Calculated properties

(110) Ir4NiRh5 surface [P4/mmm, #123], 5.7 Å film by MACE-MPA-0 (machine-learned potential) → surface energy σ 2.51 J m-2
(100) PtRhW surface [Imm2, #44], 5.5 Å film by r2SCAN+SOC → density of states N(E) averaged over approximately E_F ± 0.2 eV 0.753 states/eV per atom
GeO6SnZn2 [R3, #146], indium on the zinc site (In_Zn) (site 2 of 2), 1 in 8 by DFT-PBEsol → computed max. energy gap near E_F 1.160 eV, computed electronic gap between occupied and empty levels 0.000 eV
H4NI [P4/nmm], neutral H vacancy, 48-atom cell by vdW-DF2 → net spin magnetic moment per cell 0.999 μ_B, largest local magnetic moment (spin contribution) 0.307 μ_B
Br6Rb2V [Fm-3m, #225], neutral rubidium self-interstitial (Rb_i), 36-atom cell, from the pure elements by DFT-PBEsol → formation enthalpy -1.59 eV
WMnFeAl [F-43m], (110) surface, 10.3 Å film by DFT (LDA) → density of states N(E) averaged over approximately E_F ± 0.2 eV 0.812 states/eV per atom, spin polarization near E_F -20.42 %, largest local magnetic moment (spin contribution) 1.856 μ_B
Ca2GePt2 [Fdd2, #43], neutral missing germanium atom (v_Ge), 30-atom cell by DFT-r2SCAN → average nearest-neighbor outward relaxation at the defect site 0.006 Å, max. displacement of host atoms 0.112 Å
(100) D022 Ni3Ta surface [I4/mmm, #139], 7.2 Å film by r2SCAN+rVV10 → density of states N(E) averaged over approximately E_F ± 0.2 eV 0.953 states/eV per atom
CsPbBr3 [Cmcm] by HSE12 → computed band gap 3.86 eV
Cr4Ir5V [P4/mmm, #123], cobalt on the iridium site (Co_Ir) (site 3 of 3), 10% Co by TASK → density of states N(E) averaged over approximately E_F ± 0.4 eV 0.914 states/eV per atom
(11-20) CCuNb2S2 surface [P3m1, #156], 8.3 Å film by DFT-r2SCAN (remark: doubtful: it includes the strain energy of another functional's geometry) → surface energy σ 1.43 J m-2
Al2LaPt3 [Cmcm, #63] by revTPSS → density of states N(E) averaged over approximately E_F ± 0.4 eV 0.453 states/eV per atom
(10-10) In3La3NiPt2 surface [P-62m, #189], 13.1 Å film by DFT (LDA) → density of states N(E) averaged over approximately E_F ± 0.2 eV 0.850 states/eV per atom
Cu3Au-type Ni3Sn, cobalt on the nickel site (Co_Ni), 1 in 24 by DFT-PBEsol → density of states N(E) averaged over approximately E_F ± 0.4 eV 0.893 states/eV per atom, spin polarization near E_F -9.95 %, net spin magnetic moment per cell 1.371 μ_B, largest local magnetic moment (spin contribution) 0.653 μ_B
rutile-type IrO2, cadmium on the iridium site (Cd_Ir), 1 in 8 by DFT (LDA) (remark: doubtful: it includes the strain energy of another functional's geometry) → ΔE_sub 1.11 eV
ordered PbTe0.25Se0.75 [C2/m, #12] by DFT-PBEsol → atomic volume 30.0 Å^3/atom
(001) BaIr2 surface [P4332, #212], 8.4 Å film by DFT-r2SCAN → surface energy σ 1.38 J m-2
Co2Ge2Lu [I4/mmm, #139], indium on the germanium site (In_Ge), 1 in 10 by SevenNet-l3i5 (machine-learned potential) → ΔE_sub 1.67 eV
TiMnFePt [F-43m], (110) surface, 8.5 Å film by DFT-PBEsol (remark: doubtful) → density of states N(E) averaged over approximately E_F ± 0.2 eV 0.852 states/eV per atom, spin polarization near E_F -3.16 %, largest local magnetic moment (spin contribution) 3.579 μ_B
Ni4Pt5 [C2/m, #12] by PBEsol+DMFT → highest long-lived on-site d-electron moment in the paramagnetic (PM) phase 0.364 μ_B, max. instantaneous d moment 1.063 μ_B, quasiparticle mass enhancement 1/Z 1.625
MoReS3Se [Cm], sheet, 3 layers by r2SCAN+SOC → density of states N(E) averaged over approximately E_F ± 0.2 eV 0.477 states/eV per atom
CsFeF4 [P4/nmm], Rb substituting for Cs (site 2 of 2), 1 in 4 by DFT-HSE06 (remark: not the ground state; doubtful: it includes the strain energy of another functional's geometry) → ΔE_sub 0.05 eV
Co2CuHf3 [P4/mmm, #123], palladium on the copper site (Pd_Cu), 1 in 4 by r2SCAN+rVV10 → density of states N(E) averaged over approximately E_F ± 0.4 eV 0.612 states/eV per atom, spin polarization near E_F 26.59 %, net spin magnetic moment per cell 7.115 μ_B, largest local magnetic moment (spin contribution) 1.505 μ_B
CuO [I4/m], Fe substituting for Cu, 1 in 16 by DFT-HSE06 → spin polarization near E_F -7.18 %, net spin magnetic moment per cell 3.784 μ_B, largest local magnetic moment (spin contribution) 4.010 μ_B
FeRh2Ge, (100) film, about 8 Å thick (on the ordered crystal's own axes) by DFT-r2SCAN → work function φ 4.57 eV
CaITeTl [R3m, #160], neutral iodine self-interstitial (I_i), 28-atom cell by DFT-HSE06 (remark: doubtful) → net spin magnetic moment per cell 0.000 μ_B, largest local magnetic moment (spin contribution) 0.001 μ_B
Se3Sn2Sr [Pmc21, #26] by DFT-r2SCAN → hole effective mass (harmonic mean over directions) 0.321 mₑ
AuPd3Sn6 [R-3m, #166] by TM (remark: doubtful: it includes the strain energy of another functional's geometry) → heat of formation -0.42 eV/atom
(11-20) ordered AlAs0.4Sb0.6 surface [R3m, #160], 8.4 Å film by DFT-r2SCAN → computed lowest direct bandgap 1.451 eV
(100) CoNiSi2 surface [P21, #4], 8.8 Å film by DFT-PBEsol → work function φ 5.04 eV
(10-10) Ga4PtRu3 surface [R-3m, #166], 3.7 Å film by DFT-r2SCAN → average distance from each atom to its closest neighbor 2.464 Å, film thickness t from the outermost nuclear positions 4.053 Å, minimum interatomic distance 2.385 Å
Hg2In3Li3S5Se3 [P1, #1] by DFT-PBEsol → longitudinal wave velocity of the polycrystalline aggregate 3.496 km/s, transverse wave speed c_T in a polycrystalline solid 1.731 km/s, Debye temperature from elastic wave velocities 199.7 K